{"compound": "tetragonal Ti₅Te₄ (100)/cubic ZrO₂ (110) junction", "method": "r2SCAN+rVV10", "shortest interatomic distance across the interface [angstrom]": 1.95, "interfacial dipole [eV]": 1.90}
{"compound": "4H-SiC with an Y₀.₆B₀.₄O₁.₅ overlayer", "method": "dielectric-dependent PBE0", "remark": "a learned potential made the glass", "computed energy gap of the insulator [eV]": 6.819}
{"compound": "FeB-type ZrGe (110) contact to cubic LiBr (100)", "method": "r2SCAN+rVV10 with HSE06 band edges", "remark": "this method failed a lab check: a barrier's change between two metals on one substrate", "Schottky barrier to the conduction band [eV]": 2.34, "Schottky barrier to the valence band [eV]": 3.79}
{"compound": "hexagonal Zr₃Al₃C₅ (0001) contact to sillenite Bi₁₂GeO₂₀ (110)", "method": "r2SCAN+rVV10 with HSE06 band edges", "remark": "this method failed a lab check: a barrier's change between two metals on one substrate", "Schottky barrier to the valence band [eV]": 2.05}